1. wurtzite AlN, zirconium-oxygen pair (ZrAl–ON), charge -1, spin 1/2, about Cs symmetry, nucleus: Al with 4 N at 1.85 to 1.89 Å, 3.32 Å from the atom with the most spin, mean of 2 alike: PBEsol on HSE06 geometries (remark: the isotropic part lacks core polarization) isotropic ²⁷Al hyperfine coupling a 25.3 MHz, axial ²⁷Al hyperfine coupling b (A∥ = a + 2b) 1.36 MHz